The point defect Mo_i in InAl7N8 (indium aluminum nitride) (Cm, monoclinic) (ordered alloy) was studied in r²SCAN, where its nearest-neighbor Mo-N distance (charge state +3) equals 2.09 Å, its nearest-neighbor Mo-N distance (charge state +2) equals 2.11 Å, its nearest-neighbor Mo-N distance (charge state +1) equals 2.23 Å and its nearest-neighbor Mo-N distance (charge state 0) equals 2.26 Å.